DFT results

Task: estimate the ωB97X-D3(BJ) result for the reactant-side complex (gas-phase protolysis, ScCl₃ + CH₃SH → Sc(CH₃S)Cl₂ + HCl) (in the singlet electronic state).
Answer: H-Cl bond distance (bond that forms during the reaction) 3.45 Å and MBO of the H–Cl bond that forms in the reaction 0.00